Simulation summary

1. gaseous RuF5⁺, triplet, cation of: ruthenium pentafluoride: ωB97X-D3(BJ) shortest center-to-ligand Ru-F distance 1.734 Å, longest Ru(center)–F(ligand) distance 1.800 Å, minimum F-Ru-F angle 90 °, maximum bond angle θ(F-Ru-F) 180 °